First-principles data

crystal  symmetry  case  functional  wavenumber of the lowest-lying optical phonon at the Brillouin zone centre (negative if imaginary) [cm-1]
InGa₂Sb₂As  No. 44  same cell size and shape as InAl₂Sb₂As  PET-OMat-S (machine-learned potential)  52.37